DFT results

[r²SCAN+rVV10] bare W(110) surface, Cl atom (bonded to 3 W of the surface) of reacted HCl (split into Cl (on W) and H (on W)), coverage 0.88 per nm² (remark: other products may be lower): shortest adsorbate–surface Cl–W distance = 2.48 angstrom, Cl-W bond length to surface (max) = 2.59 angstrom, vertical position with respect to the top non-H surface atom prior to adsorption = 1.9 angstrom
[ωB97M-V/C-PCM//B3LYP-D4] Ge-Ge bond cleavage by HF in the germanium cluster model GeH(GeH3)F-GeH3 in water, 3 further explicit waters, etchant at 1 mol/L, associative path (remark: this method missed its lab check; the change with temperature is unreliable; ωB97M-V's barriers for Ge and SiGe are far above those from measured etch rates): log10 of the Eyring rate constant per bond (s⁻¹) at 80 °C and 1 M etchant = -13.0
[B2GP-PLYP-D3(BJ)//ωB97X-D3(BJ)] electron-attachment-induced cleavage of vapor-phase SiF2(OSiH3) into neutral SiF(OSiH3) and the atomic fluorine anion (remark: not checked against measurements): reaction threshold energy from thermochemistry at 0 K = 1.22 eV
[DFT (r2SCAN)] interstitial O in amorphous In-Ga oxide (In:Ga = 1:5), at a site where it rests at charge 0 as a peroxide ion, with O bonded to Ga at 1.99 Å, Ga at 2.07 Å, and O bonded to Ga at 1.88 Å, Ga at 2.34 Å (remark: a learned potential made the glass; not checked against measurements, and a related check on crystals missed; one site in one model): trap level Et − Ev (0/−2) = 0.26 eV
[ωB97M-V//r²SCAN+rVV10 with a CCSD(T) cluster correction] Si(111) with one H on each top Si atom, etch step (*Si)SiHF2 + HF(g) → *SiH + SiHF3(g) (HF breaking the last Si-Si back bond), 1.15 nm² cell (remark: not checked against measurements): E_ads before reaction (negative = bound) = -0.27 eV, E_rxn, isolated reactants to isolated products = -1.46 eV, reaction energy from the separated reactants to the adsorbed products, before desorption = -1.62 eV, desorption energy (E_des) of the gas-phase product = 0.16 eV
[CCSD(T)//PBE0-D3(BJ)] the gas-phase reaction Sn(tBu)Cl3 → SnCl3 + tBu: ΔH_diss(298 K) of the bond = 270.0 kJ mol⁻¹
[ωB97X-D3(BJ)] gaseous FSO3H⁺, doublet, cation of: fluorosulfonic acid: F partial atomic charge (Hirshfeld) = 0.08 e, S partial atomic charge (Hirshfeld) = 0.72 e, Hirshfeld charge summed over the atoms of the OH moiety = 0.24 e, Hirshfeld charge on each O atom that bears no H = -0.02 e, net Hirshfeld spin population at the F site = 0.00, net Hirshfeld spin population at the S site = 0.01
[B2GP-PLYP-D3(BJ)//ωB97X-D3(BJ)] gas-phase dissociative ionization e⁻ + CoMe(CO)2 → CoMe(CO) + CO⁺ + 2 e⁻ (remark: not checked against measurements): reaction threshold energy from thermochemistry at 0 K = 14.77 eV
[HSE06-D3(BJ)//r²SCAN+rVV10] F-terminated α-Al2O3(0001) (15.3 F/nm²), reaction Al(Me2amd)* + 2 F* → Al vacancy + AlF2(Me2amd)(g) (Me2amd = N,N'-dimethylacetamidinate) at a top Al atom (originally bonded to 3 O and 3 F), 1.37 nm² cell (remark: not checked against measurements): desorption energy of the etching product = 2.09 eV
[hybrid DFT (HSE06)] monoclinic (P21/c) HfO2 with Al on 6.25% of the cation sites and compensating vacancies on 1.56% of the O sites, stress-free, one quasi-random Hf30Al2O63 cell (remark: not checked against measurements): smallest of the three pseudocubic lattice parameters = 5.122 angstrom, pseudocubic lattice parameter bpc, with apc ≤ bpc ≤ cpc = 5.138 angstrom, pseudocubic long-axis length = 5.300 angstrom
[transition-state theory on RPBE//r²SCAN+rVV10] α-cristobalite SiO2(101) with single silanols (one OH per surface Si) at 4.9 per nm², reaction O-AlMe(OiPr)* + H2O + H2O → O-Al(OH)(OiPr)* + CH4 + H2O (co-reactant's ligand exchange; following O-H* + AlMe2(OiPr) → O-AlMe(OiPr)* + CH4; the grafted Al is bonded to one O and one OH of the surface), 1.63 nm² cell (remark: r2SCAN+rVV10 missed its lab check on barriers): log10 of the rate constant in s⁻¹ from the adsorbed state at 100 °C = -2.2, log10 of the rate constant in s⁻¹ from the adsorbed state at 200 °C = 0.9, log10 of the rate constant in s⁻¹ from the adsorbed state at 300 °C = 2.8, log10 of the rate constant in s⁻¹ from the adsorbed state at 400 °C = 4.2
[LC-ωPBE-D3(BJ)/SMD//B3LYP-D4] Si-O bond cleavage in Si(OH)2F-OH by HF in aqueous solution, 3 further explicit waters, etchant at 1 mol/L, associative path (remark: this method missed its lab check; the change with temperature is unreliable): log10 of the Eyring rate constant per bond (s⁻¹) at 80 °C and 1 M etchant = 5.3